Computed values

SrMg$_{2}$Hg$_{6}$ (#71), under biaxial strain of +2.4% in the (001) plane by HSE06 hybrid DFT (remark: doubtful) -> energy relative to the unstrained cell 4.994 meV/atom
Ni$_{2}$GeS$_{4}$ (#227) by DFT-LDA -> volume 15.8 Å³ per atom